Simulation summary

HSE06 (partly with r2SCAN force constants) + T-matrix and Boltzmann transport predicts that Ru on Si's site in 4H-SiC in P63mc (4H polytype, hexagonal (h) Si site, charge +1, 1 unpaired electron, no free-carrier scattering, 1e20 defects/cm³, averaged over directions) (remark: the same calculation in r2SCAN missed its lab check on dopants that give free carriers; the defect's scattering is probably a little low; leaves out scattering by the defect's spin or reorientation; rough, as its electronic state depends on the k-points; the force constants are rough) has a lattice contribution to thermal conductivity at room temperature including boundary scattering with Lb = 20 nm of 25.5 W/m·K, a lattice contribution to thermal conductivity at room temperature including boundary scattering with Lb = 100 nm of 53.3 W/m·K and a lattice contribution to thermal conductivity at room temperature including boundary scattering with Lb = 1000 nm of 86.6 W/m·K. HSE06 (partly with r2SCAN force constants) + T-matrix and Boltzmann transport predicts that an Ag_Al center in aluminum nitride (1 × 10^20 defects per cm^3, each with charge +1 and 3 unpaired electrons, no phonon scattering by free carriers) (remark: the same calculation in r2SCAN missed its lab check on dopants that give free carriers; the defect's scattering is probably a little low; leaves out scattering by the defect's spin or reorientation; from a small supercell, whose images affect the defect strongly) has an in-plane (⊥ c) lattice thermal conductivity at room temperature of 118 W/m·K and a c-axis lattice thermal conductivity κL at room temperature of 123 W/m·K.